DFT results

According to LDA, Hg2Ge2P3As (C2) has a theoretical widest gap near the Fermi level of 0.204 eV and a theoretical gap between filled and empty levels of 0.204 eV.
At the r2SCAN level, a neutral aluminum vacancy defect (VAl) in RuCo2NiAl4 (P4/mmm) (simulation box of 32 atoms) (remark: doubtful: the average over energy may be far from the value at the Fermi level itself, and can even change the other way) shows a density of states within about 0.4 eV of the Fermi level of 0.482 states/eV per atom.
At the r2SCAN+SOC level, the Ba2SrAg(010) surface (Pnma) (11.1 Å thick layer) shows a surface energy of 0.37 J/m².
At the HSE06 level, phosphorus substituting for sulfur (PS) (site 2 of 2) in Sr5S4Se (C2/m) (1-in-12 replacement) (remark: doubtful: two programs disagree under PBEsol) shows a largest spin moment on one atom of 0.662 μB.